DFT results

Calculations on a single phosphorus atom on the (100) face of molybdenum with transition-state theory on RPBE with PBEsol's prefactor (remark: the same calculation in r2SCAN+rVV10 missed its lab check on barriers) yield a hopping rate per path in the easiest direction at 25 °C of 7.5e-16 s⁻¹, a hopping rate per path in the easiest direction at 100 °C of 3.2e-10 s⁻¹, a hopping rate per path in the easiest direction at 250 °C of 0.00083 s⁻¹ and a hopping rate per path in the easiest direction at 400 °C of 3.0 s⁻¹.

Calculations on a single Pt adatom on Zr(0001) with transition-state theory on r2SCAN+rVV10 with PBEsol's prefactor (remark: this method missed its lab check on barriers; the slab's magnetism may be an artefact) yield a hopping rate per path in the easiest direction at 25 °C of 4.4e+06 s⁻¹, a hopping rate per path in the easiest direction at 100 °C of 6.3e+07 s⁻¹, a hopping rate per path in the easiest direction at 250 °C of 1.3e+09 s⁻¹ and a hopping rate per path in the easiest direction at 400 °C of 7e+09 s⁻¹.

With transition-state theory on RPBE with r2SCAN+rVV10's prefactor, we obtain for a single Ag adatom on Ru(0001) under 1.5% of biaxial tension (remark: not checked against measurements; only a scale, as the barrier is under 3 kT) a hopping rate per path in the easiest direction at 25 °C of 1.2e+11 s⁻¹, a hopping rate per path in the easiest direction at 100 °C of 1.9e+11 s⁻¹, a hopping rate per path in the easiest direction at 250 °C of 3.2e+11 s⁻¹ and a hopping rate per path in the easiest direction at 400 °C of 4.3e+11 s⁻¹.

Calculations on an isolated silver adatom on the (111) surface of iridium subjected to 3% tensile biaxial strain with transition-state theory on RPBE with r2SCAN+rVV10's prefactor (remark: not checked against measurements; only a scale, as the barrier is under 3 kT) yield a hopping rate per path in the easiest direction at 250 °C of 1.7e+11 s⁻¹ and a hopping rate per path in the easiest direction at 400 °C of 2.7e+11 s⁻¹.

Calculations on an isolated Ni adatom on Cu(111) under 1.5% biaxial compressive strain with transition-state theory on r2SCAN+rVV10 (remark: not checked against measurements; functionals disagree on its spin; only a scale, as the barrier is under 3 kT) yield a hopping rate per path in the easiest direction at 25 °C of 3.4e+11 s⁻¹, a hopping rate per path in the easiest direction at 100 °C of 4.9e+11 s⁻¹, a hopping rate per path in the easiest direction at 250 °C of 7.5e+11 s⁻¹ and a hopping rate per path in the easiest direction at 400 °C of 9.4e+11 s⁻¹.

Calculations on an individual Al ad-atom on Al(111) whose topmost layer has one in four atoms replaced by Au with transition-state theory on r2SCAN+rVV10 (remark: not checked against measurements; the added element's arrangement is assumed) yield a hopping rate per path in the easiest direction at 25 °C of 8.8e+08 s⁻¹, a hopping rate per path in the easiest direction at 100 °C of 5e+09 s⁻¹, a hopping rate per path in the easiest direction at 250 °C of 3.6e+10 s⁻¹ and a hopping rate per path in the easiest direction at 400 °C of 1.1e+11 s⁻¹.

With transition-state theory on r2SCAN+rVV10, we obtain for a single Ru adatom on one layer of pseudomorphic Cu on Pt(111) (remark: not checked against measurements; the search for paths was incomplete; the adatom is metastable, as it's lower once it enters or rearranges the surface; it's partly embedded in the top layer; functionals disagree on its spin; the added element's arrangement is assumed; only a scale, as the barrier is under 3 kT) a hopping rate per path in the easiest direction at 400 °C of 1.9e+11 s⁻¹.

With transition-state theory on PBEsol with r2SCAN+rVV10's prefactor, we obtain for a single In adatom on monolayer 1T-ZrS2 (remark: the same calculation in r2SCAN+rVV10 missed its lab check on barriers; only a scale, as the barrier is under 3 kT) a hopping rate per path in the easiest direction at 400 °C of 9.7e+10 s⁻¹.